Simulation summary

When a Cl atom (bonded to Nb; Cl-Nb 2.26 Å) of intact adsorbed NbCl5 on hydroxylated α-cristobalite SiO2(101) (single silanols, 4.9 OH/nm²) (coverage 0.61 per nm²) is calculated with HSE06 ΔSCF on r²SCAN+rVV10 geometries (remark: its lab check passed, but had no case like this), the BE(Cl 2p3/2) relative to E_vac of the surface prior to adsorption (single-line experimental calibration) is 205.35 eV.